Calculated properties

Pb5Rh4 in Fmmm, orthorhombic
functional: r²SCAN
minimum rhodium–lead bond distance d_min: 2.74 angstrom

Ir19Mg10B16 in I-43m, cubic
functional: r²SCAN
minimum iridium–boron bond distance d_min: 2.04 angstrom
minimum magnesium–boron bond distance d_min: 2.54 angstrom

C20H24Cl4N6Zn2 in P-1, triclinic
functional: r2SCAN+rVV10
minimum hydrogen–carbon bond distance d_min: 1.08 angstrom
minimum nitrogen–carbon bond distance d_min: 1.16 angstrom
minimum nitrogen–zinc bond distance d_min: 2.05 angstrom
minimum zinc–chlorine bond distance d_min: 2.20 angstrom

Sc2YK3Se6 in C2/m, monoclinic
functional: r2SCAN+rVV10
minimum scandium–selenium bond distance d_min: 2.75 angstrom
minimum yttrium–selenium bond distance d_min: 2.85 angstrom
minimum potassium–selenium bond distance d_min: 3.19 angstrom

Nb2Ru2BiAs in Pm
functional: r²SCAN
minimum niobium–ruthenium bond distance d_min: 2.49 angstrom
minimum ruthenium–arsenic bond distance d_min: 2.55 angstrom
minimum ruthenium–bismuth bond distance d_min: 2.66 angstrom

CuBaP2 in P2/m, monoclinic
functional: r²SCAN
closest P–P contact distance: 2.10 angstrom
minimum copper–phosphorus bond distance d_min: 2.22 angstrom
minimum barium–copper bond distance d_min: 3.07 angstrom
minimum barium–phosphorus bond distance d_min: 3.33 angstrom

Rh2PdSe4 in Fd-3m, cubic
functional: r²SCAN
minimum palladium–selenium bond distance d_min: 2.46 angstrom
minimum rhodium–selenium bond distance d_min: 2.49 angstrom

Rb4PtO4 in C2/m
functional: r²SCAN
minimum platinum–oxygen bond distance d_min: 1.94 angstrom
minimum rubidium–oxygen bond distance d_min: 2.78 angstrom